* VNbCN (P3m1, #156): SevenNet-0 (machine-learned potential) elastic stiffness coefficient c<sub>44</sub> 70.78 GPa
* CsRb<sub>4</sub>Ca<sub>2</sub>As<sub>3</sub> (I4/mmm, #139): DFT-PBE (remark: doubtful) elastic stiffness coefficient c<sub>44</sub> 8.70 GPa, Poisson's ratio (Voigt–Reuss–Hill average) 0.249, longitudinal wave speed c<sub>L</sub> in a polycrystal 3.091 km/s, isotropic aggregate V<sub>S</sub> 1.787 km/s, θ<sub>D</sub> from the mean sound velocity 175.8 K
* ScAl<sub>3</sub>O<sub>6</sub> (R3, #146): DFT-PBEsol elastic stiffness coefficient c<sub>44</sub> 117.2 GPa, Poisson's ratio (Voigt–Reuss–Hill average) 0.268, longitudinal wave speed c<sub>L</sub> in a polycrystal 9.750 km/s, isotropic aggregate V<sub>S</sub> 5.486 km/s, θ<sub>D</sub> from the mean sound velocity 866.0 K
* ZnZrO<sub>3</sub> (R3c, #161): MACE-MPA-0+D3(BJ) (machine-learned potential) elastic stiffness coefficient c<sub>44</sub> 60.93 GPa, Poisson's ratio (Voigt–Reuss–Hill average) 0.327, longitudinal wave speed c<sub>L</sub> in a polycrystal 6.598 km/s, isotropic aggregate V<sub>S</sub> 3.344 km/s, θ<sub>D</sub> from the mean sound velocity 487.8 K
* MnCuInAl (P4mm, #99): SevenNet-0 (machine-learned potential) elastic stiffness coefficient c<sub>44</sub> 11.09 GPa, Poisson's ratio (Voigt–Reuss–Hill average) 0.405, longitudinal wave speed c<sub>L</sub> in a polycrystal 3.944 km/s, isotropic aggregate V<sub>S</sub> 1.578 km/s, θ<sub>D</sub> from the mean sound velocity 215.0 K
* ordered W<sub>0.125</sub>Mo<sub>0.875</sub>N (P-6m2, #187): SevenNet-l3i5 (machine-learned potential) elastic stiffness coefficient c<sub>44</sub> 100.7 GPa
* Hf<sub>2</sub>RuNi (P4/mmm, #123): PET-OMat-S (machine-learned potential) elastic stiffness coefficient c<sub>44</sub> 58.58 GPa
* LiCu<sub>2</sub>Cd (P6<sub>3</sub>/mmc, #194): PET-MAD-S 1.6 (machine-learned potential) elastic stiffness coefficient c<sub>44</sub> 20.74 GPa
* GeBiTe2 (R-3m): PET-OMAD-S (machine-learned potential) elastic stiffness coefficient c<sub>44</sub> 40.05 GPa, Poisson's ratio (Voigt–Reuss–Hill average) 0.344, longitudinal wave speed c<sub>L</sub> in a polycrystal 3.127 km/s, isotropic aggregate V<sub>S</sub> 1.524 km/s, θ<sub>D</sub> from the mean sound velocity 166.5 K
* InGaAlAs<sub>3</sub> (P3m1, #156): DFT-PBEsol elastic stiffness coefficient c<sub>44</sub> 30.16 GPa, Poisson's ratio (Voigt–Reuss–Hill average) 0.277, empirically estimated Vickers hardness 5.199 GPa, longitudinal wave speed c<sub>L</sub> in a polycrystal 4.768 km/s, isotropic aggregate V<sub>S</sub> 2.650 km/s, θ<sub>D</sub> from the mean sound velocity 302.0 K
* ordered AlAs<sub>0.5</sub>Sb<sub>0.5</sub> (R3m, #160): PET-OMAD-S (machine-learned potential) elastic stiffness coefficient c<sub>44</sub> 28.31 GPa
* Ga<sub>5</sub>AlP<sub>4</sub>As<sub>2</sub> (P3m1, #156): PET-MAD-S 1.6 (machine-learned potential) elastic stiffness coefficient c<sub>44</sub> 38.59 GPa, Poisson's ratio (Voigt–Reuss–Hill average) 0.241, empirically estimated Vickers hardness 7.079 GPa
* AlGa<sub>2</sub>As<sub>3</sub> (I-4m2, #119): GFN1-xTB (tight binding) elastic stiffness coefficient c<sub>44</sub> 35.09 GPa, Poisson's ratio (Voigt–Reuss–Hill average) 0.295, longitudinal wave speed c<sub>L</sub> in a polycrystal 4.532 km/s, isotropic aggregate V<sub>S</sub> 2.445 km/s, θ<sub>D</sub> from the mean sound velocity 284.9 K
* hexagonal diamond Si (P6<sub>3</sub>/mmc, #194): WC elastic stiffness coefficient c<sub>44</sub> 45.83 GPa, Poisson's ratio (Voigt–Reuss–Hill average) 0.234, longitudinal wave speed c<sub>L</sub> in a polycrystal 8.618 km/s, isotropic aggregate V<sub>S</sub> 5.082 km/s, θ<sub>D</sub> from the mean sound velocity 613.8 K [expt.: Si (Fd-3m): longitudinal speed of sound 8.95 km/s (298 K, isotropic average from elastic moduli), transverse speed of sound 5.84 km/s (approximate); Si (diamond cubic, Fd-3m): Poisson's ratio 0.28 (300 K, (100) orientation); Si (diamond, Fd-3m): Debye temperature 650 K]
* Cs<sub>2</sub>Na<sub>2</sub>PBr (P4mm, #99): PET-OMat-S (machine-learned potential) elastic stiffness coefficient c<sub>44</sub> 4.77 GPa, Poisson's ratio (Voigt–Reuss–Hill average) 0.271
* Sc3In2GaN6 (P3m1): PET-OMAD-S (machine-learned potential) elastic stiffness coefficient c<sub>44</sub> 57.61 GPa, max. Γ phonon freq. (computed cell) 640.4 cm-1, E<sub>mix</sub> (ref. ScInN<sub>2</sub> and ScGaN<sub>2</sub>, both P3m1) 13.85 meV per atom